| formula | symmetry | system | functional | remark | result |
|---|---|---|---|---|---|
| α-Si3N4 | P31c | As on N's site, on the 6c site with 3 Si neighbours at a mean 1.73 Å | DFT-r2SCAN | - | unpaired electrons (charge +4) 0.0; unpaired electrons (charge +2) 0.0; unpaired electrons (charge +1) 1; unpaired electrons (charge 0) 0.0; unpaired electrons (charge -2) 0.0; local moment on the As atom (charge +1, in its PAW sphere) 0.34 μB |
| a-InGaZnO₄ model prepared by cooling at 270 K/ps | - | O atom (bonded to 1 In and 2 Zn; 2.90 Å from the defect) at an O vacancy holding one H (charge -1; as H on metal; the missing O was bonded to 1 In, 1 Ga and 2 Zn; nearest metals Ga at 1.9 Å, Zn at 2.1 Å, In at 2.3 Å, Ga at 2.4 Å and Zn at 2.5 Å) | LAK on r²SCAN geometries | such values missed their lab check; a learned potential made the glass; metals trap two of the electrons, and in HSE06 such forms are almost never as stable as charge +1 | quadrupole coupling C_Q of ¹⁷O 2.52 MHz |
| pristine Ru(0001) | - | tetrakis(dimethylamido)hafnium adsorbed on a full inhibitor layer of 1,3-dimethylimidazol-2-ylidene (bound by IMe → C5H7N2* + ½ H2; 3.8 per nm²), surface cell area 1.57 nm² | r²SCAN+rVV10 | not checked against measurements | molecular adsorption energy (negative if bound) -0.74 eV |
| reaction [Sb(OH)₃] + C₄H₆O₆ ⇌ [Sb(C₄H₄O₆)(OH)(H₂O)] + H₂O in aqueous solution | - | ligand, in any protonation state: L-tartrate | DLPNO-CCSD(T)/CBS//B3LYP-D4 plus ωB97M-V/SMD solvation with no outer waters | not checked against measurements, and ωB97M-V/SMD's mean absolute error on binding constants is 8.1 log units | log10 of the equilibrium constant at 25 °C 2.1 |
| breaking of the Ti–O bond in the TiO₂ model compound Ti(OH)₃-OTi(OH)₃ by the HO₂⁻ ion (its O–O bond remaining unbroken) under aqueous conditions | - | with 3 extra explicit water molecules and 1 M etchant, route where the new group first attaches to the metal | ωB97M-V/C-PCM//B3LYP-D4 | this method missed its lab check; includes the metal's uptake of water; the metal may hold too few waters; forms with a further bridge, which can be much lower, were left out | Gibbs energy of the third intermediate relative to the separated reactants (with the bond whole and a new group other than water on the metal, 25 °C) -86.0 kJ/mol; Gibbs energy of the fourth transition state relative to the separated reactants (H transfer, 25 °C) -39.9 kJ/mol; Gibbs energy of the fourth intermediate relative to the separated reactants (with the bond whole and a new group other than water on the metal, 25 °C) -63.5 kJ/mol; Gibbs energy of the fifth transition state relative to the separated reactants (Ti-O breaks, 25 °C) -35.5 kJ/mol; Gibbs energy of the product complex relative to the separated reactants (25 °C) -56.8 kJ/mol |
| reaction of TiI₄ with N₂H₄ to form Ti(NH₂NH)I₃ and HI in the gas phase | - | - | ωB97X-D3(BJ) | - | transition-state entropy at 298 K and 1 bar (relative to the separated reactants, singlet path, step 1 of 2) -167.8 J/(mol K); zero-point contribution to the transition-state enthalpy (relative to the separated reactants, singlet path, step 1 of 2) 2.7 kJ/mol |
| corundum (Al₂O₃) | - | V_Al, charge +1, spin 1, about C1 symmetry, nucleus: Al with 6 O at 1.84 to 2.01 Å, 1.87 Å from the atom with the most spin, mean of 2 alike | PBEsol on HSE06 geometries | the state is in doubt; the isotropic part lacks core polarization | isotropic ²⁷Al hyperfine coupling a -8.11 MHz; axial ²⁷Al hyperfine coupling b (A∥ = a + 2b) 0.47 MHz |
| wurtzite AlN | P6₃mc | Hᵢ-V_N complex, charge -1, spin 1/2, about C1 symmetry, nucleus: Al with 3 N at 1.90 to 1.92 Å, with the most spin | r²SCAN on HSE06 geometries | the isotropic part lacks core polarization | isotropic ²⁷Al hyperfine coupling a 264 MHz; axial ²⁷Al hyperfine coupling b (A∥ = a + 2b) 17.9 MHz |